Calculated properties

Within LDA, ordered Ta0.5Nb0.5P [Imm2] (-0.5% biaxial strain in the (010) plane) is found to have a strain energy of 0.930 meV per atom and an average in-plane stress (tensile positive) of -1.807 GPa. RuNiSi2 [P4/mmm] was studied in GGA-PBE, where its density of electronic states g(E) within roughly 0.2 eV on either side of the Fermi level equals 0.370 states/eV per atom, its mean Fermi speed equals 4.586 10⁵ m/s, its GH equals 70.32 GPa, its Young's modulus (Voigt–Reuss–Hill average) equals 190.3 GPa, its C11 equals 319.5 GPa and its C12 equals 158.8 GPa. Within optB88-vdW, ordered Sb2Se0.5Te2.5 [R-3m] is found to have a formation energy of -0.15 eV atom⁻¹. Within optB86b-vdW, MoSTe [R3m] (+2% uniaxial strain along [1-100]) is found to have an average volume per atom of 21.2 A^3/atom.